Computed values

amorphous SiO2 with 4.1 OH per nm², carrying the product of O-H* + Mo(C6H6)2 → O-Mo(C6H6)(C6H6·H)*, reaction Mo(C6H6)(C6H6·H)* + H2 → MoH(C6H6)* + C6H6·H2, at a gas pressure of 10 Pa, in a 1.45 nm² simulation cell by transition-state theory on HSE06-D3(BJ)//r2SCAN+rVV10 (remark: not checked against measurements; a lower path may exist; one patch of a glass that a learned potential made; the precursor's own reaction is doubtful; the saddle covers only part of the step; the slab has a lower form) → log10[k(250 °C)/s⁻¹] for the adsorbed precursor state reacting 2.5
amorphous Si3N4 with 4.3 NH2 and 4.3 NH per nm², reaction N-[C4H8O]* + RuCp2 → N-Ru(C5H5)* + [C4H8O]C5H5* (RuCp2 = bis(cyclopentadienyl)ruthenium) at a full inhibitor layer of butanal (bound by butanal → C4H8O*; 0.9 per nm²), 1.16 nm² cell, gas at 10 Pa by transition-state theory on optB88-vdW//r2SCAN+rVV10 (remark: not checked against measurements; a higher saddle may lie on the way; from a constrained structure, not a true saddle; its edge-sharing tetrahedra may be unusually reactive; one patch of a glass that a learned potential made; the slab has a lower form; with estimated vibrations) → log10[k(250 °C)/s⁻¹] for the adsorbed precursor state reacting -23.2